DFT results

When interstitial lithium near the interface of SiO2 on Si3N4 (3.2 Å into the amorphous SiO2 from interface 2, bonded to 3 O at charge +1) is calculated with TASK (remark: one site in one model; shallow levels aren't counted), the only stable charge state within the gap of amorphous Si3N4 is 1 e.